cubic KPbCl3 | vdW-DF-cx | hole effective mass m_h* harmonically averaged over directions 0.171 m₀ | modulus of rigidity (Hill average) 9.24 GPa | Young's modulus (Voigt–Reuss–Hill average) 25.05 GPa | elastic stiffness c11 69.65 GPa | elastic stiffness c12 8.58 GPa
orthorhombic tridymite (SiO2) [C2221], +1% biaxial strain in the (001) plane | DFT (PBEsol) | maximum first-shell bond length around oxygen 1.621 Å | strain along the (001) plane normal 0.098 %
ZrWN [P4/nmm] | WC+SOC | density of states within about 0.2 eV of the Fermi energy 0.910 states/eV per atom
Li4AgF5 [I4/mmm, no. 139] | DFT (PBE) | computed electronic band gap 0.47 eV
LaYH6O6 [P-6, no. 174], keeping the YInH6O6 lattice | DFT (PBEsol) | conduction-band effective mass 0.62 m₀
InAlAsSb [R3m, no. 160] | DFT (PBE) | E_form -0.23 eV per atom
InAlS3 [Cm, no. 8] | DFT (PBEsol) | E_form -0.79 eV per atom
yttrium monoaluminate (YAlO3) [R32, no. 155] | DFT (PBE) | modulus of rigidity (Hill average) 73.79 GPa | Young's modulus (Voigt–Reuss–Hill average) 193.6 GPa | elastic stiffness c11 303.5 GPa | elastic stiffness c12 144.9 GPa | elastic stiffness c13 111.9 GPa
Sr2Pb2O3S [Fmm2, no. 42], biaxial ε_∥ = +0.8%, (001) plane | rev-vdW-DF2 | cell volume per atom 21.3 Å³ per atom
Ga2AlP3 [P3m1, no. 156] | HSE06@PBE | computed electronic band gap 2.32 eV
K4AgAuBi2 [C2/m], +0.5% biaxial strain in the (100) plane | PBE+D3(BJ) | strain energy per atom 0.149 meV per atom | average in-plane stress (tensile positive) 0.135 GPa
Li2SnMoO6 [R3] | HSE06@PBE | computed smallest direct gap 4.025 eV